{"formula": "O vacancy near the amorphous Al2O3/amorphous InGa3Zn2O8 interface", "case": "5.2 Å into the amorphous Al2O3 from interface 1", "xc": "DFT-HSE06", "remark": "one site in one model; one charge is only metastable; this method missed its lab check", "(+1/0) charge transition level above the VBM of amorphous InGa3Zn2O8 [eV]": 3.63}
{"formula": "a Ga vacancy with added 2 H near the interface of amorphous HfO2 on amorphous InGa3Zn2O8", "case": "3.0 Å into the amorphous InGa3Zn2O8 from interface 1", "xc": "DFT-HSE06", "remark": "one site in one model; a metastable level; the glass itself may hold the carrier; the passivant doesn't stay bonded at the defect; includes a wider rearrangement of the stack; an unsure charge correction; this method missed its lab check", "(+2/+1) charge transition level above the VBM of amorphous InGa3Zn2O8 [eV]": 2.21, "(+1/0) charge transition level above the VBM of amorphous InGa3Zn2O8 [eV]": 2.37}